DFT results

Q: What does LAK on r²SCAN geometries give for a Zn atom (neighbours O at 1.92, 1.96, 1.98 and 2.01 Å; nearest metal Zn at 2.92 Å; 4.99 Å from the defect) at an O vacancy (charge +1; the missing O was bonded to 2 Ga and 1 Zn; nearest metals Ga at 1.9 Å, Ga at 1.9 Å, Ga at 3.5 Å, Ga at 3.6 Å and Zn at 3.6 Å) in amorphous Ga-Zn-O with Ga:Zn = 1:1 (remark: not checked against measurements; a learned potential made the glass; the structure isn't a minimum in HSE06; the isotropic part lacks core polarization; this form is never the stable one in HSE06)?
A: The isotropic HFCC of ⁶⁷Zn is 6.7 MHz, the smallest-magnitude ⁶⁷Zn A-tensor principal component is 5.2 MHz, the principal ⁶⁷Zn HFCC (middle in magnitude) is 5.8 MHz and the principal ⁶⁷Zn hyperfine coupling constant of largest magnitude is 9.1 MHz.

Q: What does r2SCAN give for a Zn atom (neighbours O at 1.94, 2.04 and 2.06 Å; nearest metal Ga at 2.88 Å; 1.97 Å from the defect) at an O vacancy (charge +1; the missing O was bonded to 1 In, 1 Ga and 2 Zn; nearest metals Ga at 1.9 Å, Zn at 2.0 Å, Zn at 2.3 Å, In at 2.5 Å and Zn at 3.0 Å) in amorphous InGaZnO4 generated with a cooling rate of 3 K/ps (remark: not checked against measurements; a learned potential made the glass; the isotropic part lacks core polarization; this form is never the stable one in HSE06)?
A: The isotropic HFCC of ⁶⁷Zn is 137 MHz, the smallest-magnitude ⁶⁷Zn A-tensor principal component is 129 MHz, the principal ⁶⁷Zn HFCC (middle in magnitude) is 131 MHz and the principal ⁶⁷Zn hyperfine coupling constant of largest magnitude is 149 MHz.